According to r2SCAN+rVV10, Pm-3m PbTiO3(110) on P63/mmc InGaO3(11-20) has a work of separation W_sep of 1.36 J/m2, a d_min (film–substrate) of 1.94 Å and an interface dipole of 0.0323 eV.
At the r2SCAN+rVV10 level, cubic Ta(110) on an orthorhombic DyCl3(010) substrate (remark: this method failed a lab check: work of separation) shows a work of separation W_sep of 0.233 J/m2.
According to r2SCAN+rVV10, hexagonal Nb5N6(10-10) on a tetragonal Hf2Si(101) substrate has a work of separation W_sep of 3.81 J/m2, a d_min (film–substrate) of 2.11 Å and a contact potential of 0.0799 eV.
According to r2SCAN+rVV10, the Pd(111)–ζ-Fe2N-type Mo2C(111) interface has a work of separation W_sep of 3.83 J/m2, a work of adhesion (lesser of the work of separation and twice the metal surface energy) of 3.78 J/m2, a Young contact angle θY of 0 ° and a film–substrate separation of 1.57 Å.
At the r2SCAN+rVV10 level, tetragonal TaRu(101) on a TiSi2(010) (Cmcm) substrate, coincidence cell 3 shows a work of separation W_sep of 4.45 J/m2, a d_min (film–substrate) of 2.41 Å and a contact potential of -0.696 eV.
According to r2SCAN+rVV10, tetragonal Ga2AsP(100) [zincblende (110)] on a tetragonal AlGaAs2(100) [zincblende (110)] substrate has a work of separation W_sep of 2.03 J/m2, a d_min (film–substrate) of 2.38 Å and an interface dipole of 0.108 eV.
At the r2SCAN+rVV10 level, tetragonal BaCu2O2(100) on a cubic Ba2MgWO6(111) substrate shows a work of separation W_sep of 1.47 J/m2, a d_min (film–substrate) of 1.83 Å and an interface dipole of 1.15 eV.
At the r2SCAN+rVV10 level, I4/mmm TaNi2(001) on Fm-3m Cu(111), fit 3 shows a work of separation W_sep of 3.83 J/m2, a d_min (film–substrate) of 2.30 Å and a contact potential of 0.280 eV.
According to r2SCAN+rVV10, rhombohedral CaCN2(01-12) on a trigonal Te(10-10) substrate has a work of separation W_sep of 0.287 J/m2, a d_min (film–substrate) of 3.13 Å and an interface dipole of -0.304 eV.
According to r2SCAN+rVV10, tetragonal InGaAs2(100) [zincblende (110)] on a hexagonal InGaO3(11-20) substrate has a work of separation W_sep of 1.08 J/m2, a d_min (film–substrate) of 2.12 Å and an interface dipole of 0.718 eV.
According to r2SCAN+rVV10, tetragonal MnAl(001) on an orthorhombic TiB(001) substrate has a work of separation W_sep of 4.14 J/m2 and a d_min (film–substrate) of 2.16 Å.
According to r2SCAN+rVV10, orthorhombic AuSn4(010) on a tetragonal LaSF(001) substrate (remark: this method failed a lab check: work of separation) has a work of separation W_sep of 0.504 J/m2.
According to r2SCAN+rVV10, orthorhombic Si2CN4(100) on a SiC(110) (F-43m) substrate has a work of separation W_sep of 2.34 J/m2, a d_min (film–substrate) of 1.73 Å and an interface dipole of 0.371 eV.
At the r2SCAN+rVV10 level, F-43m ZnSe(110) on Fm-3m ThO2(110) shows a work of separation W_sep of 1.17 J/m2, a d_min (film–substrate) of 1.98 Å and an interface dipole of 2.77 eV.
At the r2SCAN+rVV10 level, rhombohedral MgPSe3(0001) on a hexagonal MoSe2(0001) substrate shows a work of separation W_sep of 0.270 J/m2, a d_min (film–substrate) of 3.63 Å and an interface dipole of -0.0338 eV.
According to r2SCAN+rVV10, cubic Pt(111) on a tetragonal Ca3BN3(110) substrate (remark: this method failed a lab check: work of separation) has a work of separation W_sep of 2.00 J/m2.
At the r2SCAN+rVV10 level, Cmcm La3TaO7(001) on Fd-3m Si(110) shows a work of separation W_sep of 2.03 J/m2, a d_min (film–substrate) of 1.69 Å and an interface dipole of -2.48 eV.
At the r2SCAN+rVV10 level, tetragonal In(110) on an orthorhombic ZrGe(001) substrate shows a work of separation W_sep of 1.57 J/m2, a d_min (film–substrate) of 2.80 Å and a contact potential of 0.218 eV.
At the r2SCAN+rVV10 level, hexagonal Y5Ge3(0001) on a cubic InAs(111)A substrate (remark: this method failed a lab check: work of separation) shows a work of separation W_sep of 2.25 J/m2.
At the r2SCAN+rVV10 level, orthorhombic YGe3(010) on a cubic Ag(110) substrate, coincidence cell 2 shows a work of separation W_sep of 2.23 J/m2, a d_min (film–substrate) of 2.71 Å and a contact potential of -1.58 eV.
According to r2SCAN+rVV10, orthorhombic CsS(011) on a cubic CdTe(110) substrate has a work of separation W_sep of 0.172 J/m2, a d_min (film–substrate) of 3.66 Å and an interface dipole of -0.903 eV.
According to r2SCAN+rVV10, F-43m ErAuSn(110) on F-43m GaP(110) has a work of separation W_sep of 1.38 J/m2, a d_min (film–substrate) of 2.58 Å and an interface dipole of -0.911 eV.
At the r2SCAN+rVV10 level, Pnma PtSi(011) on Cm ScAl3N4(010) [wurtzite (11-20)] (remark: this method failed a lab check: work of separation) shows a work of separation W_sep of 2.18 J/m2.
According to r2SCAN+rVV10, hexagonal TaB2(0001) on a hexagonal Hf5Si3(0001) substrate has a work of separation W_sep of 4.83 J/m2, a d_min (film–substrate) of 2.65 Å and a contact potential of 0.736 eV.